Simulation summary

Q: What does r²SCAN+rVV10 give for Sr4N2Te (P2/m)?
A: The cell volume per atom is 28.8 Å3/atom.

Q: What does r2SCAN give for TlPt (P6_3/mmc)?
A: The density is 15.91 g/cc, the energy of cohesion is 3.92 eV/atom and the total density of states (TDOS) at EF is 0.339 per eV per atom.

Task: estimate the the Bethe-Salpeter equation (on r²SCAN's bands) result for antifluorite Li2S (Fm-3m).
Answer: BSE-calculated electron–hole binding energy of the lowest-lying spin-singlet exciton 0.483 eV, energy separation from S1 to the first bright excitonic state 0.000 meV and first bright exciton's total oscillator strength 19.23 per nm³

Q: What does r2SCAN give for HgPd3 (I4/mmm)?
A: The r2SCAN electron-phonon resistivity at 300 K in the lowest-resistivity direction is 7.38 micro-ohm cm, the ratio of the largest to the smallest principal resistivity calculated with r2SCAN is 1.5, the phonon-limited electrical resistivity at 77 K from the Ziman formula is 1.57 micro-ohm cm, the r2SCAN relative temperature coefficient of the electron-phonon resistivity, d(ln ρ)/dT, at 300 K is 0.35 % per K, the Drude relaxation time at 300 K (r2SCAN) is 27.8 fs and the plasma energy ħω_p (r2SCAN) is 4.60 eV.